[r2SCAN molecular dynamics] monolayer WSe2, one impact of a neutral 25 eV Xe atom, perpendicular impact 0.1 Å from the topmost W atom, incidence line passing top-layer Se atoms at 1.84 Å and 1.87 Å, substrate T = 0 K, depth referenced to the highest host atom, negative values above it (remark: one trajectory, not a mean): projectile nearest-neighbour distance after 1.3 fs = 4.24 angstrom, projectile nearest-neighbour distance after 11.6 fs = 3.69 angstrom, projectile nearest-neighbour distance after 22.3 fs = 3.15 angstrom, projectile nearest-neighbour distance after 33.5 fs = 2.67 angstrom, projectile nearest-neighbour distance after 46.2 fs = 2.35 angstrom, projectile nearest-neighbour distance after 52.7 fs = 2.31 angstrom
[rev-vdW-DF2//r2SCAN+rVV10] hydroxylated MgO(111), with 13.1 bridging OH per nm², after replacing 3.3 OH per nm² by Br, removal of one surface atom as MgBr2(g), 0.92 nm² cell (remark: not checked against measurements; an upper bound): ΔE_rem (minimum over sites found, any ligands supplied by the surface) = 4.70 eV
[transition-state theory on PBEsol with r2SCAN+rVV10's prefactor] single Rh adatom on 1L-MoSe2 (remark: the same calculation in r2SCAN+rVV10 missed its lab check on barriers): hopping rate per path in the easiest direction at 25 °C = 0.00044 s⁻¹, hopping rate per path in the easiest direction at 100 °C = 0.84 s⁻¹, hopping rate per path in the easiest direction at 250 °C = 4600 s⁻¹, hopping rate per path in the easiest direction at 400 °C = 550000 s⁻¹
[DFT-r2SCAN] amorphous Ga-Zn oxide (Ga:Zn = 1:5), O atom (bonded to 1 Ga and 3 Zn at 1.87 to 2.27 Å), defect-free, quenched sample 5 (remark: such values missed their lab check; a learned potential made the glass): ¹⁷O quadrupole coupling constant (C_Q) = -3.31 MHz, EFG asymmetry parameter η = 0.79
[HSE06-D3(BJ)//r2SCAN+rVV10] rutile GeO2(110) covered by 5.6 terminal F and 5.6 bridging F atoms per nm², etch step *GeF + HF(g) → *GeF-F + H (on 1 O) (HF splitting its H-F bond), 1.07 nm² supercell (remark: sensitive to the slab's thickness): theoretical thin-slab bandgap (before the etch step, surface states included) = 4.05 eV, HOMO level of the slab before the etch step (E_vac = 0) = -10.79 eV, slab LUMO energy vs. vacuum before the reaction step = -6.74 eV
[DFT-r2SCAN] amorphous Ga-Zn-O with Ga:Zn = 2:1, O atom (bonded to 2 Ga and 1 Zn; 3.10 Å from the defect) (the higher in coupling of 2 such) at interstitial H (charge +1; as a hydroxyl; nearest metals Zn at 2.4 Å, Ga at 2.4 Å, Ga at 2.6 Å, Zn at 2.6 Å and Ga at 2.8 Å) (remark: such values missed their lab check; a learned potential made the glass; includes a lasting rearrangement of the glass): ¹⁷O quadrupole coupling constant (C_Q) = 5.41 MHz, EFG asymmetry parameter η = 0.84
[DFT-r2SCAN] amorphous In-Zn-O with In:Zn = 1:2, In atom (bonded to 5 O; to 6 O without the defect; 2.81 Å from the defect) at an O vacancy (charge +2; the missing O was bonded to 2 In and 2 Zn; nearest metals In at 2.4 Å, Zn at 2.5 Å, Zn at 2.7 Å, In at 2.8 Å and Zn at 2.9 Å) (remark: not checked against measurements; a learned potential made the glass; includes a lasting rearrangement of the glass; without the cell's charged background, about 0.2 eV higher per unit of positive charge; with the core hole its sign may differ): In 1s binding energy shift in the initial-state approximation, relative to the In mean in the pristine film = -0.10 eV, initial-state In 1s core-level binding energy shift relative to the same atom in the defect-free structure = 0.03 eV
[DFT-r2SCAN] Re solute at the Σ3 (111)[1-10] STGB in fcc Cu, optimal segregation site, A = 0.66 nm² per solute atom: shortest Re–Cu interatomic distance involving the solute = 2.55 angstrom, Bader charge of solute Re = 0.02 e, atomic volume of the Re solute (Voronoi) = 11.8 Å3
[DD-PBE0 on HSE06 geometries] HZO (HfZrO4) in Pc, (N_O + F_O) complex, polar orthorhombic phase, Hf and Zr in alternate (001) planes, charge +1, spin 1/2, on the O site with 1 Hf and 2 Zr at a mean 2.11 Å and the O site with 2 Hf and 1 Zr at a mean 2.11 Å, about C1 symmetry, nucleus: Zr with 6 O at 2.03 to 2.30 Å and 1 N at 2.22 Å, 2.22 Å from the atom with the most spin (remark: this charge is never the stable one; the isotropic part is numerically unsure by about 3 MHz; the isotropic part lacks core polarization): ⁹¹Zr isotropic hyperfine coupling constant = 9.63 MHz
[DFT-PBEsol] monoclinic Hf0.5Zr0.5O2, space group P21/c, with Sr on 3.12% and W on 3.12% of cation sites, zero stress, one Hf15Zr15SrWO64 special quasirandom structure (SQS) (remark: not checked against measurements): relative energy (polar Pca2_1 phase = 0) = -46.4 meV per formula unit
[HSE06 on r2SCAN+rVV10 geometries] N-doped antipolar Pbca Hf0.5Zr0.5O2 (3.12% of anion sites) with charge-compensating vacancies on 1.56% of the O sites, epitaxial constraint: polar phase (001), biaxial strain 0%, orientation of lowest energy for this phase, 1 SQS, Hf16Zr16O61N2 (remark: not checked against measurements): theoretical energy band gap (counting any defect levels) = 4.63 eV
[r2SCAN+rVV10] SiMe3Cl adsorbed on bare tetragonal SrTiO3(001), SrO-ended, coverage 0.83 per nm², reacted: split into SiC3H9 (on O) and Cl (on Sr), 1 Si-Cl bond opened (remark: not checked against measurements; the real surface's reconstruction is left out; other products may be lower): adsorption energy with surface reaction, referenced to the gas-phase molecule (exothermic negative) = -2.82 eV
[harmonic transition-state theory on r2SCAN+rVV10//rev-vdW-DF2] dissociation of adsorbed Ir(cyclo[C(CH2)CHCHCHCH]) into Ir* and cyclo[C(CH2)CHCHCHCH]* on Ir(211) (remark: the same calculation in rev-vdW-DF2 missed its lab check on barriers; an adsorbate's ring lies on the surface, and has nearly left its metal): log10 kf(200 °C) in s⁻¹ = 1.6, log10 kf(300 °C) in s⁻¹ = 3.6, log10 kf(400 °C) in s⁻¹ = 5.0
[RPBE] palladium adatom on aluminum (100) (remark: the same calculation in r2SCAN+rVV10 missed its lab check on barriers; the adatom is partly embedded, or the surface buckles under it): lowest-barrier direction's hop activation energy = 1.146 eV
[DFT-HSE06] O interstitial close to the Si(110)/SiO2 interface, 3.2 Å into the amorphous SiO2 from interface 1, bonded to 2 Si at charge 0, bonded to 1 H + 1 Si at charge -2 (remark: one site in one model; one charge is only metastable; its rebonding leaves an atom further out short of a bond; this method missed its lab check; includes rebonding): unrelaxed charge transition level (-1 → 0, initial-state geometry) with respect to the valence band top of Si = 0.35 eV, relaxation energy after the vertical transition from charge -1 to 0 = 1.46 eV, ΔQ between the relaxed geometries of charge states 0 and -1 = 9.7 amu^½ Å
[r2SCAN on HSE06 geometries] hexagonal boron nitride, (C_N + C_N) complex, at the measured lattice, charge -1, spin 1/2, about C2v symmetry, nucleus: B with 2 N at 1.45 to 1.46 Å and 1 C at 1.50 Å, 1.5 Å from the atom with the most spin, mean of 2 alike: ¹¹B quadrupolar coupling constant CQ = 4.16 MHz, atomic spin population (Voronoi partitioning) = 0.050 electrons
[r2SCAN+rVV10] m-ZrO2 (-111) slab in vacuum (P21/c, 6 cation layers), bare surfaces, 1 Si at Zr sites per 44 Å² cell, dopants in the surface cation layer (remark: not checked against measurements): dopant-induced mean bond-vector change of cation layer 1 (layers counted from the face near the dopants) = 0.62 angstrom, dopant-induced mean bond-vector change of cation layer 2 (layers counted from the face near the dopants) = 0.12 angstrom, dopant-induced mean bond-vector change of cation layer 3 (layers counted from the face near the dopants) = 0.05 angstrom, dopant-induced mean bond-vector change of cation layer 4 (layers counted from the face near the dopants) = 0.02 angstrom, dopant-induced mean bond-vector change of cation layer 5 (layers counted from the face near the dopants) = 0.01 angstrom, dopant-induced mean bond-vector change of cation layer 6 (layers counted from the face near the dopants) = 0.01 angstrom
[DD-PBE0 on HSE06 geometries] cubic indium(III) oxide, Tc_In center, charge +2, spin 1, on the In site with 6 O at a mean 2.19 Å, about C2 symmetry, nucleus: In with 6 O at 2.10 to 2.32 Å, 3.87 Å from the atom with the most spin, mean of 2 alike (remark: the isotropic part lacks core polarization): ¹¹⁵In isotropic hyperfine constant = 10.2 MHz, ¹¹⁵In dipolar hyperfine coupling T (A∥ = A_iso + 2T) = 0.42 MHz
[r2SCAN on HSE06 geometries] 3C-silicon carbide, Be_Si center, 3C polytype, charge -1, spin 1/2, about C3v symmetry, nucleus: C with 3 Si at 1.86 Å, with the most spin (remark: in a test radical the isotropic part was over 25% off the all-electron value): ¹³C Fermi contact term a = 113 MHz, ¹³C anisotropic hyperfine parameter b (A∥ = a + 2b) = 52.8 MHz
[PBEsol on HSE06 geometries] indium phosphide (InP), (H_i + v_P) complex, charge +1, spin 1/2, about Cs symmetry, nucleus: In with 4 P at 2.55 to 2.56 Å, 4.23 Å from the atom with the most spin, mean of 2 alike (remark: this charge is never the stable one): atomic spin population (Voronoi partitioning) = 0.019 electrons
[PBEsol ΔSCF on HSE06+D3(BJ) geometries] monolayer WS2 capped with amorphous HfO2, Hf atom (bonded to 6 O at 2.06 to 2.36 Å; 2.1 Å from the defect's centre; 5.4 Å into the amorphous HfO2 from the interface) at an O vacancy (charge 0; 6.2 Å into the amorphous HfO2 from the interface) in a stack (remark: atoms' shifts narrowly missed their lab check; one small model of the interface; the frozen core made Hf's shifts 21% too large in test molecules): Hf 4f core-level shift relative to the same atom in the defect-free structure = -0.52 eV, initial-state term of ΔEB(Hf 4f) relative to the same atom in the defect-free model = -0.04 eV, final-state contribution to the Hf 4f core-level shift relative to the same atom without the defect = -0.48 eV
[RPBE] Ta segregant at the coincidence interface between Rh(111) and β-Si3N4(0001), one solute atom per 1.56 nm², with Si3N4 strained 2% and 2% to fit a 25:3 surface-cell match at 30° rotation (remark: the same calculation in r2SCAN missed its lab check; an idealized interface, with no sites tried inside the Si3N4; the fracture surfaces are metastable; includes a transfer of charge that parted faces wouldn't have): Rice-Wang change in work of separation per solute atom, solute on the Si3N4 fracture surface (negative if embrittling) = 3.03 eV
[transition-state theory on r2SCAN+rVV10 with PBEsol's prefactor] single Pt adatom at an A step (with a square microfacet) of Rh(111) (remark: this method missed its lab check on barriers; the slab's magnetism may be an artefact): rate constant k(25 °C) per path for descent of the step by hopping = 1200 s⁻¹, rate constant k(100 °C) per path for descent of the step by hopping = 83000 s⁻¹, rate constant k(250 °C) per path for descent of the step by hopping = 9.9e+06 s⁻¹, rate constant k(400 °C) per path for descent of the step by hopping = 1.4e+08 s⁻¹
[harmonic transition-state theory on r2SCAN+rVV10//rev-vdW-DF2] the reaction HCOOH* → CHOH* + O* on Ru(0001) precovered with 2.9 CH2CHCH2 per nm², 1.02 nm² cell (remark: the same calculation in rev-vdW-DF2 missed its lab check on clean surfaces' barriers; any barrier to entering the layer is left out): log10(reaction probability per collision from the gas) at 300 °C, site blocking by the layer ignored = -2.0
[RPBE] Co at the coincidence interface of Mo(110) with Ru(0001), one solute atom per 1.05 nm², matched at 15:16 surface cells, rotated by 24.7°, Ru strained by 3% and 0.9% (remark: the same calculation in r2SCAN missed its lab check; an idealized interface, with no sites tried inside the Ru): Rice-Wang strengthening energy per solute atom (positive = strengthening, negative = embrittling), solute remaining on the Mo surface = -0.04 eV
[DD-RSH-CAM] Si2CN4 in Aea2, vanadium (V, which isn't a vacancy) on C's site: shortest V–N separation, defect charge -1 = 1.69 angstrom, distance of the V atom from the lattice site, charge -1 = 1.12 angstrom, shortest V–N separation, defect charge -2 = 1.71 angstrom, distance of the V atom from the lattice site, charge -2 = 1.15 angstrom, shortest V–N separation, defect charge -4 = 1.72 angstrom, distance of the V atom from the lattice site, charge -4 = 1.16 angstrom
[RPBE//rev-vdW-DF2] reaction H2* + O* → OH* + H* on Si-terminated Mo3Si(110) precovered with 14.8 O per nm², 1.35 nm² surface supercell (remark: the layer has a lower arrangement that the search missed; the surface itself rearranges): transition-state destabilization relative to the clean surface, both energies referenced to the gas (positive = less stable) = 0.13 eV
[ωB97M-V/C-PCM//B3LYP-D4] splitting of the silicon model compound Si(SiH3)(OH)2-SiH3 at the Si-Si bond by the F⁻ anion in water, explicit solvation by 2 further H2O, 1 mol dm⁻³ etchant, by an associative mechanism (remark: this method missed its lab check): G_rel of the reactant complex (RC) at 25 °C, with the infinitely separated reactants set to zero = -1.7 kJ mol⁻¹, ΔG of TS1 for Si-F bond formation at 25 °C with respect to the separate reactants = 25.3 kJ mol⁻¹, relative Gibbs energy of intermediate 1 (adduct, 25 °C, separated reactants = 0) = 7.9 kJ mol⁻¹, Gibbs free energy of TS2 (Si–Si bond cleavage) relative to the separated reactants at 25 °C = 19.6 kJ mol⁻¹, Gibbs free energy of the second intermediate (bond cleaved, new group on the central atom) relative to the separated reactants at 25 °C = -3.4 kJ mol⁻¹, free energy of the third activated complex (H transfer) relative to the sum of the individual reactant free energies at 25 °C = -1.4 kJ mol⁻¹
[r2SCAN+rVV10] amorphous Al2O3 (bare surface), etch step *AlBr + HBr(g) → *AlBr-Br + H (on 1 Br) (HBr splitting its H-Br bond; once the site has reacted with 1 HBr), initial Al coordination: O at 1.71, O at 1.79, O at 1.82, Br at 2.27 Å, lateral cell area 1.11 nm² (remark: one patch of a glass that a learned potential made; other bonds change too; the product isn't quite the equation's): ZPE correction to ΔE_rxn (product relative to separated reactants) = 0.04 eV
[r2SCAN+rVV10] rock salt GaN with Ca on 8.33% of the cation sites and Nb on 4.17% of the cation sites, stress-free, one quasi-random Ga42Ca4Nb2N48 cell: mean Ga charge state from Bader partitioning, positive for electron loss = 1.72 e, mean Nb charge state from Bader partitioning, positive for electron loss = 2.49 e, mean Ca charge state from Bader partitioning, positive for electron loss = 1.43 e, mean N charge state from Bader partitioning, positive for electron loss = -1.72 e
[DFT-PBEsol] α-cristobalite SiO2(101) slab bearing 4.9 single silanols (≡Si-OH) per square nanometer of surface, band of the O-H stretch of weakly hydrogen-bonded OH bonded to Hf and Si (one mode per cell) at the reacting site after the step Hf-O-H* + AlMe3 → Hf-O-AlMe2* + CH4 (earlier: HfCl4 binds at O-H and loses Cl as HCl, then H2O replaces the grafted group's Cl with OH, releasing HCl (three times)), 1.6 nm² supercell (remark: such values missed their lab check in r2SCAN+rVV10; the product may have lower forms): ν̃_harm = 2950 cm^-1
[transition-state theory on r2SCAN+rVV10] Ga/InAs(110) (single adatom, bare surface) (remark: this method missed its lab check on barriers): hopping rate per path in the easiest direction at 25 °C = 4.5e+08 s⁻¹, hopping rate per path in the easiest direction at 100 °C = 2.3e+09 s⁻¹, hopping rate per path in the easiest direction at 250 °C = 1.6e+10 s⁻¹, hopping rate per path in the easiest direction at 400 °C = 4.4e+10 s⁻¹